Q: What does r2SCAN+rVV10 give for an In atom occupying a Mg lattice site (In_Mg) (next to 10 Mg and 2 Sb) in Mg6CuSb (magnesium copper antimonide) in Amm2 (8.33% In-doped)?
A: The electronic density of states near the Fermi level (within about 0.4 eV) is 0.308 states/eV per atom.

Task: estimate the PBE result for a B atom occupying a C lattice site (B_C) (site 2 of 2) in Pb3C2Ge in P3m1 (25% B-doped).
Answer: electronic density of states near the Fermi level (within about 0.4 eV) 0.274 states/eV per atom

Q: What does PBEsol give for a neutral Co-on-Ni antisite (Co_Ni) (next to 4 Mn and 8 Ni) in Mn-Fe-Co-Ni compound MnFeCoNi5 in P4/mmm (32 atoms per supercell)?
A: The electronic density of states near the Fermi level (within about 0.4 eV) is 0.956 states/eV per atom, the near-E_F spin polarization is -14.05 %, the net μ_spin per cell is 41.65 μ_B and the highest spin moment of any atom is 2.973 μ_B.

Q: What does optB88-vdW give for Ta3Nb2Si2C3 in Imm2?
A: The electronic density of states near the Fermi level (within about 0.4 eV) is 0.515 states/eV per atom.